Computed values

cation-deficient wurtzite ZnO with 4.17% of cation sites vacant to compensate Ce on 4.17% of cation sites, fully relaxed, single Zn44Ce2O48 SQS; r2SCAN+rVV10 (remark: not checked against measurements); static dielectric tensor component ε11 = ε22 at constant strain (3 ∥ c) 10.32; static dielectric constant along c at fixed strain 11.00
wurtzite Zn0.67Mg0.33O with Ga on 8.33% of the cation sites and compensating vacancies on 4.17% of the cation sites, stress-free, one quasi-random Zn26Mg16Ga4O48 cell; LDA (remark: not checked against measurements); static dielectric tensor component ε11 = ε22 at constant strain (3 ∥ c) 7.72; static dielectric constant along c at fixed strain 9.48
(Be, Hf)-codoped w-GaN with Be on 8.33% and Hf on 8.33% of cation sites, fully relaxed, single Ga40Be4Hf4N48 SQS; LDA (remark: not checked against measurements); static dielectric tensor component ε11 = ε22 at constant strain (3 ∥ c) 10.35; static dielectric constant along c at fixed strain 12.10
w-ZnS:Ca with Ca at 4.17% of cation sites, fully relaxed, single Zn46Ca2S48 SQS; r2SCAN+rVV10 (remark: not checked against measurements); static dielectric tensor component ε11 = ε22 at constant strain (3 ∥ c) 8.19; static dielectric constant along c at fixed strain 8.73; high-frequency dielectric constant perpendicular to the c axis 5.33; optical dielectric constant along the c-axis 5.44